Within r²SCAN, Ga2Cu15Sr2 (space group R-3m, no. 166) is found to have a width of hyperbolic range of 0.00 eV and a mean interband ε2 from 800 to 2500 nm of 55.

NbWIr6 (space group P-6m2) was studied in r²SCAN, where its states at the Fermi level per eV per atom of its element (Nb 4d) equals 0.21, its states at the Fermi level per eV per atom of its element (W 5d) equals 0.43 and its states at the Fermi level per eV per atom of its element (Ir 5d) equals 0.43.

PtNiMo3N (space group P213, no. 198) was studied in r²SCAN, where its reflectance (450 nm) equals 63 %, its reflectance (550 nm) equals 65 %, its reflectance (633 nm) equals 63 % and its reflectance (650 nm) equals 64 %.

Within r²SCAN, Bi2PrO4I (space group P4/mmm, no. 123) is found to have a shear modulus of 36.8 GPa, a Young's modulus of 93.5 GPa, a Poisson ratio of 0.27, a density of 8.00 g/cm³, a hydrostatic bulk modulus of 61.6 GPa and a universal anisotropy index of 1.3.

Within r2SCAN+rVV10, SbSeBr (antimony selenide bromide) (space group Pnma, no. 62) is found to have a hole mass (along c) of 0.65 m_e, a hole mass (along b) of 0.86 m_e and a hole mass (along a) of 1.3 m_e.

Within r²SCAN, ZnPd2RhSc4 (space group R-3m, no. 166) is found to have a calculated band gap of 0.00 eV.

Within r²SCAN, Hf4GeN2 (space group Cmcm, no. 63) is found to have a field gradient Vzz (Ge) of -6.48 ×10²¹ V/m², a field gradient's asymmetry (Ge) of 0.67, a quadrupole coupling size (Ge) of 30.7 MHz, a highest NQR line (Ge) of 4.93 MHz, a field gradient Vzz (N) of -1.72 ×10²¹ V/m² and a field gradient's asymmetry (N) of 0.80.

Ni5Mn (space group Cm, no. 8) was studied in r²SCAN, where its mean Bader basin volume (Mn) equals 10.2 Å³ and its mean Bader basin volume (Ni) equals 11.2 Å³.